We ran r2SCAN meta-GGA on a (101)-oriented tetragonal WSi surface (P4/nmm) and found that its workfunction is 4.83 eV.

We ran Boltzmann equation in r2SCAN+U on monoclinic Cd₃Ni₃As₄O₁₆ (P2₁/c) and found that its relative contribution of phonon coherences to the lattice thermal conductivity at room temperature (BTE, r2SCAN+U) is 60.75 % and its mean relative phonon linewidth at room temperature (BTE, r2SCAN+U) is 5.49 %.